Simulation summary

r2SCAN predicts that Ca3C3Cl2 in Cmcm has a calculated E_LUMO − E_HOMO of 1.540 eV.